| Crystal | Space group | Case | Functional | Remark | Result |
|---|---|---|---|---|---|
| tetragonal Pd5Ni3 intermetallic | #123 | substitutional cobalt impurity at the nickel site (site 2 of 2), 8.33% Co substitution | DFT (r2SCAN) | - | mean density of states in a window of roughly ±0.4 eV centred on EF 0.971 states/eV per atom; spin polarization ratio near the Fermi energy -64.55 %; net spin magnetization integrated over the cell 18.39 Bohr magnetons; maximum site-projected spin moment 2.293 Bohr magnetons |
| rhombohedral TiIr2RhAl4 intermetallic | #166 | substitutional gallium impurity at the aluminum site (8-fold site), 1 in every 16 substituted | HISS | not the ground state; doubtful: the cells may be in different spin or electronic states, so their differences needn't come from the stated change | mean density of states in a window of roughly ±0.4 eV centred on EF 0.154 states/eV per atom; spin polarization ratio near the Fermi energy 19.24 %; net spin magnetization integrated over the cell 6.714 Bohr magnetons; maximum site-projected spin moment 1.405 Bohr magnetons |
| Ca2CuGa3Al4 | C222 | In substituting for Ga (5-fold site), 1 in 9 | DFT-LDA | - | mean density of states in a window of roughly ±0.4 eV centred on EF 0.282 states/eV per atom |
| tetragonal Mg2Ge (magnesium germanide) | #129 | substitutional lead impurity at the magnesium site (12-fold site), 1 in every 16 substituted | DFT-LDA | - | mean density of states in a window of roughly ±0.4 eV centred on EF 0.278 states/eV per atom |
| Hf5Se4 | I4/m | neutral Hf vacancy (13-fold site), 27-atom cell | DFT (PBEsol) | - | mean density of states in a window of roughly ±0.4 eV centred on EF 0.569 states/eV per atom |
| hexagonal Sc5Ge3 (scandium germanide) | #193 | substitutional hafnium impurity at the scandium site (8-fold site), 1 in every 20 substituted | HSE12s | - | mean density of states in a window of roughly ±0.4 eV centred on EF 0.465 states/eV per atom |
| L21 Co2FeAl | - | substitutional silver impurity at the iron site, 1 in every 8 substituted | DFT-LDA | - | mean density of states in a window of roughly ±0.4 eV centred on EF 0.701 states/eV per atom; spin polarization ratio near the Fermi energy -29.23 %; net spin magnetization integrated over the cell 33.91 Bohr magnetons; maximum site-projected spin moment 2.664 Bohr magnetons |
| monoclinic Ru3CuAl6 intermetallic | #5 | substitutional manganese impurity at the copper site, 1 in every 4 substituted | hybrid DFT (HSE06) | - | mean density of states in a window of roughly ±0.4 eV centred on EF 0.236 states/eV per atom |
| monoclinic Pt5NiGe3 (platinum nickel germanide) | #8 | neutral germanium vacancy (next to 2 Ni and 7 Pt), 27-atom simulation cell | DFT (PBEsol) | - | mean density of states in a window of roughly ±0.4 eV centred on EF 0.536 states/eV per atom |
| hexagonal Ti3FeAl3Si2 (titanium iron aluminum silicide) | #189 | substitutional vanadium impurity at the titanium site, 5.56% V substitution | DFT (PBEsol) | - | mean density of states in a window of roughly ±0.4 eV centred on EF 0.767 states/eV per atom |
| tetragonal Ta5W4Co intermetallic | #123 | - | DFT (r2SCAN) | - | mean density of states in a window of roughly ±0.4 eV centred on EF 0.703 states/eV per atom |
| Sr2GaAl7 | P-4m2 | Sn substituting for Ga, 1 in 4 | BEEF-vdW | - | mean density of states in a window of roughly ±0.4 eV centred on EF 0.274 states/eV per atom |
| tetragonal MgZrGa6 intermetallic | #123 | neutral magnesium on the gallium site (site 1 of 2), 32-atom simulation cell | DFT (r2SCAN) | - | mean density of states in a window of roughly ±0.4 eV centred on EF 0.336 states/eV per atom |
| rhombohedral V3Mo4 intermetallic | #148 | - | vdW-DF-cx | - | mean density of states in a window of roughly ±0.4 eV centred on EF 0.749 states/eV per atom |
| 4H-NbSe2 | - | substitutional tellurium impurity at the selenium site (site 1 of 4), 12.5% Te substitution | LAK | - | mean density of states in a window of roughly ±0.4 eV centred on EF 0.719 states/eV per atom |
| hexagonal Mg3In intermetallic | #194 | neutral magnesium on the indium site, 24-atom simulation cell | PBEsol+SOC | - | mean density of states in a window of roughly ±0.4 eV centred on EF 0.425 states/eV per atom |
| orthorhombic La3Ga3Ge (lanthanum gallium germanide) | #44 | - | BEEF-vdW | - | mean density of states in a window of roughly ±0.4 eV centred on EF 0.793 states/eV per atom |
| tetragonal Ti8N4O | #115 | neutral interstitial nitrogen, 26-atom simulation cell | hybrid DFT (HSE06) | - | mean density of states in a window of roughly ±0.4 eV centred on EF 0.403 states/eV per atom |
| trigonal Na2BaFeV2O8 | #164 | - | DFT (PBEsol) | - | mean density of states in a window of roughly ±0.4 eV centred on EF 0.245 states/eV per atom; spin polarization ratio near the Fermi energy -99.99 %; maximum site-projected spin moment 3.529 Bohr magnetons |
| orthorhombic WRu6Al5 intermetallic | #65 | neutral aluminum vacancy (site 3 of 3), 36-atom simulation cell | DFT (r2SCAN) | - | mean density of states in a window of roughly ±0.4 eV centred on EF 0.630 states/eV per atom |
| SrRh6Sb3As | P-6m2 | Pt substituting for Rh (11-fold site), 1 in 18 | WC | - | mean density of states in a window of roughly ±0.4 eV centred on EF 0.482 states/eV per atom |
| La2Au4Zn2AlGa | C222 | - | SOGGA | - | mean density of states in a window of roughly ±0.4 eV centred on EF 0.599 states/eV per atom |
| orthorhombic Ti3TaMo8 intermetallic | #71 | substitutional tungsten impurity at the molybdenum site (next to 4 Mo, 1 Ta and 3 Ti), 1 in every 24 substituted | vdW-DF2 | - | mean density of states in a window of roughly ±0.4 eV centred on EF 0.883 states/eV per atom |
| tetragonal Ti5Cu3 intermetallic | #123 | neutral titanium vacancy (site 3 of 3), 32-atom simulation cell | DFT (r2SCAN) | - | mean density of states in a window of roughly ±0.4 eV centred on EF 1.041 states/eV per atom |
| monoclinic SrMg11Pt intermetallic | #12 | substitutional lanthanum impurity at the strontium site, 1 in every 4 substituted | DFT (PBEsol) | - | mean density of states in a window of roughly ±0.4 eV centred on EF 0.501 states/eV per atom |
| Mg4Pd3 | R-3 | neutral H interstitial, 28-atom cell | hybrid DFT (HSE06) | - | mean density of states in a window of roughly ±0.4 eV centred on EF 0.304 states/eV per atom |
| orthorhombic W2NiCuAl4 intermetallic | #47 | - | DFT (r2SCAN) | - | mean density of states in a window of roughly ±0.4 eV centred on EF 0.428 states/eV per atom |
| cubic ZrNi4Cu intermetallic | #216 | substitutional iron impurity at the nickel site, 1 in every 16 substituted | hybrid DFT (HSE06) | - | mean density of states in a window of roughly ±0.4 eV centred on EF 0.346 states/eV per atom; spin polarization ratio near the Fermi energy -5.69 %; net spin magnetization integrated over the cell 7.408 Bohr magnetons; maximum site-projected spin moment 3.239 Bohr magnetons |
| W2FeB2 | P4/mbm | - | HISS | - | mean density of states in a window of roughly ±0.4 eV centred on EF 0.297 states/eV per atom; spin polarization ratio near the Fermi energy 22.47 %; maximum site-projected spin moment 2.689 Bohr magnetons |
| tetragonal CoGa3 intermetallic | #136 | - | MS2 | - | mean density of states in a window of roughly ±0.4 eV centred on EF 0.312 states/eV per atom |
| monoclinic NbSn2S4Se2 | #12 | neutral sulfur vacancy (next to 3 Sn), 27-atom simulation cell | TASK | - | mean density of states in a window of roughly ±0.4 eV centred on EF 0.220 states/eV per atom |
| AlB2-type ZrB2 | - | - | SOGGA | - | mean density of states in a window of roughly ±0.4 eV centred on EF 0.093 states/eV per atom |